Simulation summary

Ru (0001), bare, reaction C5H9O2* → C4H9* + CO2 at a full inhibitor layer of pivalic acid (bound by tBuCOOH → C5H9O2* + ½ H2; 3.8 per nm²), A = 1.57 nm² per cell / transition-state theory on rev-vdW-DF2//r²SCAN+rVV10 (remark: r2SCAN+rVV10 missed its lab check on layers' densities and losses; a higher saddle may lie on the way; faster ways of decomposing weren't searched; other bonds change too; the loss may only thin the layer; with estimated vibrations) / log10 of the net rate per site in s⁻¹, ignoring competing reactions (150 °C): -4.6 / log10 of the net rate per site in s⁻¹, ignoring competing reactions (250 °C): -1.2 / log10 of the net rate per site in s⁻¹, ignoring competing reactions (350 °C): 1.1 / log10 of the net rate per site in s⁻¹, ignoring competing reactions (450 °C): 2.8
Cu (111), bare, reaction MoCl5 → MoCl4* + Cl* at a full inhibitor layer of acetic acid (bound by AcOH → C2H3O2* + ½ H2; 6.7 per nm²), less one molecule per cell,, supercell area 1.48 nm², p_gas = 10 Pa / transition-state theory on rev-vdW-DF2//r²SCAN+rVV10 (remark: not checked against measurements; from a constrained structure, not a true saddle; the adsorbed precursor is ionized, so this holds only at about one per cell; the inhibitors move aside, over an unknown barrier; the product can fall back, so it assumes a further step that takes 1 s; the top may be a constrained point on the way into the layer; with estimated vibrations) / log10 of the net rate per site in s⁻¹, ignoring competing reactions (250 °C): 2.0 / log10 of the net rate per site in s⁻¹, ignoring competing reactions (400 °C): -1.5 / log10 of the net rate per site in s⁻¹, ignoring competing reactions (550 °C): -3.6